Formula, Space group, Functional, Result
Mg₂SiS₄, I4̄2m, HSE06, calculated smallest valence-to-conduction band separation at the same k-point 5.05 eV; calculated electronic band gap E_g with SOC included 4.77 eV
AgLaSe₂, P2₁2₁2₁, r²SCAN+rVV10, shear modulus 19.6 GPa; elastic modulus 52.1 GPa; transverse contraction ratio 0.33; mass density 6.17 g/cm^3; bulk modulus B 49.3 GPa; Ranganathan–Ostoja-Starzewski anisotropy index 0.26